| Formula | Space group | Case | Theory | Remark | Result |
|---|---|---|---|---|---|
| rhombohedral ordered Ga0.8Al0.2As0.8Sb0.2 | #160 | substitutional Sn on the Al site (Sn_Al), site fraction 1/4 | r2SCAN | doubtful | substitution energy 1.72 eV |
| monoclinic Pd-Zn-Ag compound Pd10ZnAg | #12 | - | r2SCAN | - | heat of formation -0.13 eV atom⁻¹ |
| tetragonal yttrium iron silicide YFe4Si2(100) surface | #136 | 3.5 Å thick layer | MS-B86bl | - | workfunction 4.31 eV |
| tetragonal neodymium nickel phosphide NdNi2P2 | #139 | - | PBEsol | - | density of electronic states g(E) within roughly 0.2 eV on either side of the Fermi level 1.266 states/eV per atom; spin polarization near EF 70.68 %; largest atomic spin magnetic moment 2.921 Bohr magnetons |
| trigonal magnesium yttrium nickel silicide MgYNi2Si2(10-10) surface | #164 | 17.4 Å thick layer | HSE06 | - | calculated Eg 0.00 eV |
| TaNb3As2P2 | C2 | neutral As vacancy (site 2 of 2), 32-atom cell | r2SCAN+SOC | - | density of electronic states g(E) within roughly 0.4 eV on either side of the Fermi level 0.346 states/eV per atom |
| Y5Ga2Sn | Fmmm | neutral Ga vacancy, 32-atom cell | HSE06 | - | density of electronic states g(E) within roughly 0.4 eV on either side of the Fermi level 0.734 states/eV per atom |
| tetragonal Ti-Ru-Rh-Al compound TiRu3RhAl3(110) surface | #99 | 6.4 Å thick layer | HSE06 | - | density of electronic states g(E) within roughly 0.2 eV on either side of the Fermi level 0.425 states/eV per atom |